Simulation summary

When breakdown of Al(CH2CHCH2)I already adsorbed on Al/Ir-terminated IrAl(110) into AlI* and CH2CHCH2* is calculated with RPBE//rev-vdW-DF2, the E_TS − E_IS, with the adsorbed reactant as initial state is 0.40 eV.
We ran optB88-vdW//rev-vdW-DF2 on AlCl* and N(CH3)2* formation from Al(N(CH3)2)Cl* on the Al3Sc(111) surface terminated by aluminum and scandium (remark: the same calculation in rev-vdW-DF2 missed its lab check) and found that its E_TS − E_IS, with the adsorbed reactant as initial state is 0.70 eV.
We ran r²SCAN+rVV10//rev-vdW-DF2 on the elementary step SiH2OH* + * → SiH2* + OH* on Mo(321) (remark: the same calculation in rev-vdW-DF2 missed its lab check) and found that its E_TS − E_IS, with the adsorbed reactant as initial state is 0.49 eV.
When CH3CHCH2(ads) → CH2CHCH2(ads) + H(ads) on the Ni(111) surface is calculated with optB88-vdW//rev-vdW-DF2 (remark: the same calculation in rev-vdW-DF2 missed its lab check), the E_TS − E_IS, with the adsorbed reactant as initial state is 0.53 eV and the saddle-point energy with respect to the gaseous reactant is -0.51 eV.
We ran r²SCAN+rVV10//rev-vdW-DF2 on the reaction AlClI2* → AlI2* + Cl* on Al-terminated γ-TiAl(110) (remark: the same calculation in rev-vdW-DF2 missed its lab check; the slab's lower magnetic state isn't used) and found that its E_TS − E_IS, with the adsorbed reactant as initial state is 0.20 eV and its saddle-point energy with respect to the gaseous reactant is -2.15 eV.
We ran RPBE//rev-vdW-DF2 on the reaction CH3NH* → CH2NH* + H* on Ni/Si-terminated NiSi(111) (remark: the barrier may be too low, as DFT didn't follow the whole path) and found that its E_TS − E_IS, with the adsorbed reactant as initial state is 1.12 eV.
When surface decomposition of SiI3CH3* to SiI2CH3* + I* on the Si termination of tetragonal-phase WSi2(112) is calculated with rev-vdW-DF2 (remark: this method missed its lab check), the E_TS − E_IS, with the adsorbed reactant as initial state is 0.28 eV and the saddle-point energy with respect to the gaseous reactant is -0.50 eV.
We ran rev-vdW-DF2 on the reaction AlH2(Cp)* → AlH(Cp)* + H* on Al/Rh-terminated RhAl(110) (remark: this method missed its lab check) and found that its E_TS − E_IS, with the adsorbed reactant as initial state is 0.05 eV and its saddle-point energy with respect to the gaseous reactant is -3.27 eV.